C4SiTaTi2 in P3m1 / MACE-MPA-0 (machine-learned potential) / K_0 165 GPa
Ag6Al in R-3 / MACE-MPA-0 (machine-learned potential) / K_0 82 GPa
FHMgO in Pmn21 / SevenNet-0+D3(BJ) (machine-learned potential) / K_0 87 GPa
Al3Ni7 in C2/m / MACE-MPA-0 (machine-learned potential) / K_0 176 GPa
In3Sc2 in P4/m / DFT-PBEsol / K_0 71 GPa
BaSrAgSbO6 in I-4 / DFT-PBEsol / K_0 116 GPa
Pd9Sn2Pb in P-3m1 / MACE-MPA-0 (machine-learned potential) / K_0 145 GPa
Al2Au4Sr3 in C2/m / PET-OMAD-S (machine-learned potential) / K_0 55 GPa
Au3Cu7 in C2/m / DFT-PBEsol / K_0 171 GPa
N4Ta3W in C2 / MACE-MPA-0 (machine-learned potential) / K_0 315 GPa
Al2B4Mo3Ni in Cm / SevenNet-l3i5 (machine-learned potential) / K_0 232 GPa
Cs3KAg2As2 in Pm / MACE-MPA-0 (machine-learned potential) / K_0 15 GPa